Computed values

HfTiSSe3 (P3m1), neutral native titanium interstitial (Ti(i)), pure-element reservoirs, 24-atom supercell
functional: DFT-PBE
remark: doubtful: it includes the strain energy of another functional's geometry
formation energy E_f: -1.46 eV

Ga6P5As (P3m1), neutral P vacancy (site 3 of 5), 36-atom cell, from the pure elements
functional: MS2
remark: doubtful: it includes the strain energy of another functional's geometry
formation energy E_f: 3.47 eV

Cu2ZnSnS2Se2 (Fmm2), neutral sulfur vacancy (VS), pure-element reservoirs, 32-atom supercell
functional: PBE+D3
remark: doubtful: it includes the strain energy of another functional's geometry
formation energy E_f: 2.19 eV

Ga2Al3P5 (Imm2), neutral phosphorus antisite on the gallium site (PGa), pure-element reservoirs, 30-atom supercell
functional: SCAN
remark: doubtful: it includes the strain energy of another functional's geometry
formation energy E_f: 3.01 eV